Computed values

With GGA-PBEsol, we obtain for Rb2ZnGeSe4 (I-42m) ((100) plane strained biaxially by -2%) a calculated energy gap of 1.53 eV.

Calculations on Cu3Al5 (P-6m2) with r2SCAN meta-GGA yield a density of states within about 0.2 eV of the Fermi energy of 0.243 states/eV per atom.

With r2SCAN meta-GGA, we obtain for ordered Mg0.8Zn0.2Se (R3m) (P = 6 GPa) a static dielectric constant of 6.7.

Calculations on AgBSSe (I212121) with PET-OMat-S (machine-learned potential) yield a bulk modulus of 80 GPa.